Computed values

compound  case  theory  remark  isotropic ¹³⁹La hyperfine coupling a [MHz]  axial ¹³⁹La hyperfine coupling b (A∥ = a + 2b) [MHz]
hexagonal La2O3  Hf_La–Zr_La pair, charge +1, spin 1/2, about Cs symmetry, nucleus: La with 7 O at 2.39 to 2.65 Å, 4.0 Å from the atom with the most spin, mean of 2 alike  PBEsol on HSE06 geometries  this charge is never the stable one; the isotropic part lacks core polarization  19.6  0.42